When the band of the bend of SiH bonded to two Si and Sn (the lower in wavenumber of 2 such; one mode per cell) at the reacting site before the step H* + H* → H2(g) (at the two atoms of one dimer (Si-H and Sn-H)) on otherwise uncovered (001) face of silicon in its 2×1 reconstruction (2.4 nm² per periodic cell) is calculated with DFT-PBEsol (remark: not checked against measurements), the infrared intensity I$_{⊥}$ (per cell, field perpendicular to the surface plane) is 0.0 km/mol.

When the band of the bend of OH bonded to Hf and Si (one mode per cell) at the reacting site after the step O-HfBr3* + H2O → O-HfBr2(OH)* + HBr (earlier: HfBr4 binds at O-H and loses Br as HBr) on α-cristobalite SiO2(101) with 4.9 single silanols per nm² (1.6 nm² cell) is calculated with DFT-PBEsol (remark: not checked against measurements; the product may have lower forms), the infrared intensity I$_{⊥}$ (per cell, field perpendicular to the surface plane) is 99 km/mol.

We ran r2SCAN+rVV10 on the band of the antisymmetric C-H stretch of CH2 bonded to two C (one mode per cell) at the reacting site after the step N-H* + Ru(EtCp)(dmpd) → N-Ru(EtCp)* + Hdmpd (dmpd = 2,4-dimethylpentadienyl) on (0001) face of beta-Si$_{3}$N$_{4}$ carrying 6.0 NH$_{2}$ sites and 6.0 NH sites per nm² (1.5 nm² per periodic cell) (remark: not checked against measurements; the product may have lower forms) and found that its infrared intensity I$_{⊥}$ (per cell, field perpendicular to the surface plane) is 3.4 km/mol.